Calculated properties

MgY4ScIr2 (space group R-3m) was studied in SevenNet-l3i5 (machine-learned potential), where its volume equals 23 Å^3/atom.
Within rev-vdW-DF2, AlB<sub>2</sub>N<sub>3</sub> (space group Cmcm, #63) is found to have a unit cell dimension a of 2.677 Å, a b of 14.38 Å, a cell parameter along the c axis of 6.529 Å, a D<sub>calc</sub> of 2.396 g cm⁻³ and an avg. NN distance r<sub>NN</sub> of 1.492 Å.
Within PET-OMat-S (machine-learned potential), Y<sub>3</sub>Pt<sub>4</sub> (space group R-3, #148) is found to have a ΔH<sub>f</sub> of -1.2 eV per atom.
Within PBEsol, FeCoGa<sub>2</sub> (space group P4/mmm, #123) is found to have a ΔH<sub>f</sub> of -0.3 eV per atom.
Within PBE+U, Gd<sub>14</sub>Pb<sub>3</sub>P<sub>12</sub> (space group R3, #146) is found to have a volume of 24 Å^3/atom.
SrCaTi<sub>2</sub>O<sub>6</sub> (space group I-42m, #121) (-1.5% biaxial strain parallel to (001)) was studied in PBEsol (remark: doubtful), where its effective mass of electrons equals 0.84 m₀.
Ta3W2C5 (space group I4/mmm) (-0.8% biaxial strain in the (001) plane) was studied in PBE, where its volume equals 11 Å^3/atom.
Ti<sub>3</sub>WGe<sub>3</sub>Si<sub>5</sub> (space group P2, #3) was studied in PBE, where its electronic DOS in a window of about ±0.4 eV centered on the Fermi energy equals 0.341 states/eV per atom.